With r²SCAN+U shifted to the HSE06 gap, we obtain for triclinic Tl<sub>2</sub>BaWF<sub>8</sub> in #2 a calculated onset above band gap of 0.04 eV, an onset of direct absorption at 10 per μm of 4.62 eV, a direct absorption at 589 nm of 0.00 per μm and an efficiency of an ideal solar cell 0.5 μm thick by direct absorption of 6.5 %.